{"formula": "BaCa₂Ag₄", "sg": "Immm", "xc": "r2SCAN", "σ_abs/V for a small spherical nanoparticle in water at λ = 400–700 nm [μm²/μm³]": 43, "σ_abs/V for a small spherical nanoparticle in water at λ = 700–1350 nm [μm²/μm³]": 5.5}